Within r²SCAN+rVV10 with HSE06 band edges, a F-on-Se substitution (F_Se) in BeCd3Se4 in No. 215 is found to have a (+/-) transition level above the valence band of 1.24 eV and a (+/-) transition level below the conduction band of 0.88 eV.
The (001) surface of Y2MnZnC in P4/mmm (ending in half a plane of MnZn over Y2C) was studied in r²SCAN, where its surface energy equals 1.65 J/m².
Within r²SCAN, the (001) surface of PrAlGe in I41md (ending in Al over Pr) is found to have a vacuum work function of 4.47 eV.
Within r²SCAN+rVV10 with HSE06 band edges, a Bi-site vacancy (V_Bi) in AgBi2ClSe3 in No. 11 (crystallographic site 2e at (0.19, 0.25, 0.93), synthesis conditions most favoring the defect) is found to have a defect formation enthalpy with the Fermi energy at midgap of 1.21 eV.
A Cl–Zn defect pair (Cl_O–Zn_Ga) in beta-Ga2O3 in No. 12 was studied in PBE0, where its binding energy of the complex for (Cl_O-Zn_Ga)²⁺ formed from Cl_O⁺ + Zn_Ga⁺ (isolated defects minus complex) equals 0.19 eV, its binding energy of the complex for (Cl_O-Zn_Ga)⁺ formed from Cl_O⁺ + Zn_Ga⁰ (isolated defects minus complex) equals 0.53 eV and its binding energy of the complex for (Cl_O-Zn_Ga)⁰ formed from Cl_O⁺ + Zn_Ga⁻ (isolated defects minus complex) equals 0.99 eV.
Within HSE06, the LaO6PdSb (0001) surface in No. 163 (outermost layer a half layer of La, subsurface 3 O, from the bulk band edges) is found to have an electron affinity (EA) of 1.83 eV.
Within r²SCAN+rVV10, the (001) surface of LiBa2GaS4 in P21/m (ending in Ba over S) is found to have a height of occupied surface states above the valence-band maximum (VBM) of 0.12 eV and an average surface stress (f_xx + f_yy)/2 (positive in tension) of -0.1 N/m.
Within r²SCAN with HSE06 band edges, a Cl-on-O substitution (Cl_O) in cubic O8Ti3Zn2 (at (0.11, 0.14, 0.39) on a 24e lattice site) (remark: further charges may be stable) is found to have an E_ZPL (hole capture, initial charge 0) of 3.92 eV, an E_rel (h⁺ capture at q = 0) of 0.74 eV, a mean phonon energy of the q → q + 1 hole-capture transition with q = 0 of 71 meV, a lower bound on the electron–phonon coupling strength (Huang–Rhys S) for hole capture at defect charge 0 of 10.4, a classical activation barrier to radiationless hole capture at a centre of charge 0 of 3.41 eV and a luminescence peak if a centre of charge 0 captures a hole radiatively of 3.18 eV.
A F–F defect pair (F_O–F_i) in bixbyite In2O3 was studied in HSE06 (remark: shallow levels aren't counted), where its highest stable q equals 1 e and its lower limit of the stable charge-state range equals 0 e.
Within HSE06, C on O's site next to interstitial H in HfZrO4 in Pc (an ordered alloy) (remark: the host may rearrange around C_O–H_i(+7); C_O–H_i(+7) may not be converged) is found to have a spin magnetic moment in the +7 charge state of 0 μB.
A neutral Y vacancy in YCr6Ge6 in Amm2 (Y-rich) was studied in r²SCAN, where its E_f equals 3.12 eV.
The (010) surface of InAl4Sb5 in Imm2 (ending in AlSb over AlSb, AlSb and InSb, from the bulk band edges) was studied in HSE06, where its electron affinity (EA) equals 3.48 eV.